First-principles data

formula & space group & system & theory & remark & result \\
\hline
LaZr3Si4 & Pm, no. 6 & -2.25% biaxial (001) strain at constant perpendicular cell length & DFT-PBEsol & - & average DOS within approximately ±0.2 eV of the Fermi level 0.426 states/eV per atom \\
La2BiAlO6 & P4/mmm, no. 123 & - & PBE+U & doubtful & average DOS within approximately ±0.2 eV of the Fermi level 0.332 states/eV per atom \\
WRe3 & P4/mmm, no. 123 & - & PW91 & - & average DOS within approximately ±0.2 eV of the Fermi level 0.913 states/eV per atom \\
V4P2O & P-6m2, no. 187 & at 10 GPa & DFT-PBEsol & - & average DOS within approximately ±0.2 eV of the Fermi level 1.085 states/eV per atom \\
LaAuAl3 & I4mm, no. 107 & - & RPBE & - & average DOS within approximately ±0.2 eV of the Fermi level 0.263 states/eV per atom \\
HfTa2TiSi4 & Pmmm, no. 47 & - & PW91 & - & average DOS within approximately ±0.2 eV of the Fermi level 0.482 states/eV per atom \\
cubic perovskite LaFeO3 & - & - & DFT-PBEsol & - & average DOS within approximately ±0.2 eV of the Fermi level 0.481 states/eV per atom; spin polarization around the Fermi energy -62.82 % \\
B2 NiSi & Pm-3m, no. 221 & - & DFT-PBE & - & average DOS within approximately ±0.2 eV of the Fermi level 0.333 states/eV per atom; mean Fermi velocity ⟨vF⟩ 6.682 10⁵ m/s; structural energy difference relative to the P213 form 122.4 meV atom⁻¹ \\
Bi2Sb2SeTe5 & Cm, no. 8 & - & DFT (LDA) & doubtful & average DOS within approximately ±0.2 eV of the Fermi level 0.063 states/eV per atom \\
NbTiO4 & Cmmm, no. 65 & - & LAK & - & average DOS within approximately ±0.2 eV of the Fermi level 0.568 states/eV per atom \\
TiNbSi4 & F222, no. 22 & +0.8% uniaxial deformation along [100] & DFT-r2SCAN & - & average DOS within approximately ±0.2 eV of the Fermi level 0.237 states/eV per atom \\
TaWO4 & Cmmm & at 5 GPa & DFT-PBEsol & doubtful & average DOS within approximately ±0.2 eV of the Fermi level 0.413 states/eV per atom \\
BaPbIrO4 & I4mm, no. 107 & - & DFT-r2SCAN & - & average DOS within approximately ±0.2 eV of the Fermi level 0.431 states/eV per atom \\
FePd3PtNi3 & P-4m2, no. 115 & at the lattice parameters of FeCo3PtNi3 & DFT-r2SCAN & - & average DOS within approximately ±0.2 eV of the Fermi level 0.699 states/eV per atom; spin polarization around the Fermi energy -53.55 %; max. atomic spin moment ms 3.100 μB \\
GeCSi6 & R3, no. 146 & - & GFN1-xTB (tight binding) & - & average DOS within approximately ±0.2 eV of the Fermi level 0.215 states/eV per atom \\
K2AuAlI6 & P4/mmm & at 4 GPa & WC & - & average DOS within approximately ±0.2 eV of the Fermi level 0.091 states/eV per atom \\
Co4HfZrSi4 & C2/m, no. 12 & - & WC & - & average DOS within approximately ±0.2 eV of the Fermi level 0.539 states/eV per atom \\
SbAgSn2Al2 & P-6m2, no. 187 & - & DFT-PBE & doubtful & average DOS within approximately ±0.2 eV of the Fermi level 0.348 states/eV per atom \\
Zr4C3N & R-3m & - & PBE+rVV10L & - & average DOS within approximately ±0.2 eV of the Fermi level 0.169 states/eV per atom \\
Zr3WRu2Si3 & Amm2, no. 38 & +1.5% (100) biaxial strain & MS2 & - & average DOS within approximately ±0.2 eV of the Fermi level 0.326 states/eV per atom; strain energy per atom 6.577 meV atom⁻¹; average of the two in-plane principal stresses (tension taken as positive) 4.332 GPa \\
cubic Laves phase LuAl2 & Fd-3m & - & DFT-PBEsol & - & average DOS within approximately ±0.2 eV of the Fermi level 0.589 states/eV per atom \\
HfTi3Si2Ge2 & Pmm2 & - & SCAN & - & average DOS within approximately ±0.2 eV of the Fermi level 0.463 states/eV per atom \\
WGeSi & I4mm, no. 107 & +1.5% (001) biaxial strain & DFT-PBE & - & average DOS within approximately ±0.2 eV of the Fermi level 0.161 states/eV per atom; mean Fermi velocity ⟨vF⟩ 4.623 10⁵ m/s; strain energy per atom 8.720 meV atom⁻¹; average of the two in-plane principal stresses (tension taken as positive) 6.187 GPa \\
VMoS2Se2 & P-6m2, no. 187 & - & DFT-PBE & - & average DOS within approximately ±0.2 eV of the Fermi level 0.230 states/eV per atom; spin polarization around the Fermi energy -7.64 %; max. atomic spin moment ms 0.769 μB \\
ReIrCu2N6 & R-3, no. 148 & at 4 GPa & DFT-PBEsol & - & average DOS within approximately ±0.2 eV of the Fermi level 0.585 states/eV per atom \\
HfNbO4 & P-4m2, no. 115 & - & DFT-PBE & - & average DOS within approximately ±0.2 eV of the Fermi level 0.662 states/eV per atom \\
AgCu2Sb & F-43m & - & rev-vdW-DF2 & - & average DOS within approximately ±0.2 eV of the Fermi level 0.341 states/eV per atom; mean Fermi velocity ⟨vF⟩ 6.431 10⁵ m/s \\
MnRu3 & P63/mmc, no. 194 & - & DFT-PBEsol & - & average DOS within approximately ±0.2 eV of the Fermi level 0.931 states/eV per atom \\
Pt4GeSi3 & Pm, no. 6 & - & DFT-PBEsol & - & average DOS within approximately ±0.2 eV of the Fermi level 0.248 states/eV per atom \\
TaHf2N3 & P-6m2, no. 187 & at the lattice parameters of TaNb2N3 & AM05 & - & average DOS within approximately ±0.2 eV of the Fermi level 0.510 states/eV per atom \\
NbN & Fm-3m & - & DFT-PBEsol & - & average DOS within approximately ±0.2 eV of the Fermi level 0.447 states/eV per atom; mean Fermi velocity ⟨vF⟩ 8.802 10⁵ m/s \\
NbMo & Pm-3m, no. 221 & - & DFT (LDA) & - & average DOS within approximately ±0.2 eV of the Fermi level 0.581 states/eV per atom; mean Fermi velocity ⟨vF⟩ 8.430 10⁵ m/s \\